## cesium hexabromoplatinate (Cs2PtBr6), (110) film, film thickness ~8 Å
WC results
ionization energy: 6.36 eV

## W4Sn3MoS16 (P-6m2)
PBE+D3(BJ) results
density of states within about 0.4 eV of the Fermi level: 0.169 states/eV per atom
energy of mixing from WMoS4 and WSnS4 in the P-6m2 structure: 65.39 meV/atom

## CuAl3 (P4/mmm), neutral Al vacancy (next to 8 Al and 4 Cu), 32-atom cell
optB86b-vdW results
remark: doubtful
density of states within about 0.4 eV of the Fermi level: 0.374 states/eV per atom

## Al2InN3 (P3m1), (11-20)-oriented surface, 4.9 Å thick
r²SCAN results
surface energy: 1.93 J/m²